DFT results

formula & system & method & shortest bond from adsorbate N to surface Rh [Å] & N-H bond length within the adsorbate [Å] & N-N bond length within the adsorbate [Å] \\
\hline
NH2NH adsorbed on Rh(111) precovered with 2.0 CH2CHCH2 per nm² & 1.01 nm² cell & rev-vdW-DF2 & 2.08 & 1.03 & 1.45 \\